Calculated properties

formula; space group; case; functional; result; experiment
InGa3Sb4; Pmm2; -; HSE06; "computed widest DOS gap near the Fermi level E_F 0.491 eV; computed ε(lowest unoccupied) − ε(highest occupied) 0.491 eV"; Ga0.75In0.25Sb (alloy, F-43m): band gap 0.5 eV (polycrystal, 300 K, electrical and optical)
InGaZnO4; R3m, #160; neutral Ag_{i}, 28-atom cell; HSE06; "computed widest DOS gap near the Fermi level E_F 1.832 eV; computed ε(lowest unoccupied) − ε(highest occupied) 0.000 eV"; undoped InGaZnO4 (R-3m): band gap 3.5 eV (single crystal)
ordered In0.25Ga0.5Al0.25P; Pm, #6; -; HSE06; "computed widest DOS gap near the Fermi level E_F 2.021 eV; computed ε(lowest unoccupied) − ε(highest occupied) 2.021 eV"; -
CaH2ZnSiO5; Cc, #9; neutral Va_{Si}, 40-atom cell; HSE06; "computed widest DOS gap near the Fermi level E_F 2.459 eV; computed ε(lowest unoccupied) − ε(highest occupied) 2.459 eV; net spin magnetic moment per cell 2 μB; largest on-site spin moment 0.728 μB"; -